DFT results

CaMgSe2 in C2/m was studied in MACE-MPA-0 (machine-learned potential), where its formation energy equals -1.55 eV/atom.